Simulation summary

At the transition-state theory on r2SCAN+rVV10 with PBEsol's prefactor level, a single adsorbed Cu atom on Cu(100) surface-alloyed with Mn to 25% of the top layer (remark: not checked against measurements; the added element's arrangement is assumed; the prefactor is assumed, and may be tenfold off) shows an exchange rate per path with a surface atom at 25 °C of 0.00028 s⁻¹, an exchange rate per path with a surface atom at 100 °C of 0.49 s⁻¹, an exchange rate per path with a surface atom at 250 °C of 2500 s⁻¹ and an exchange rate per path with a surface atom at 400 °C of 280000 s⁻¹.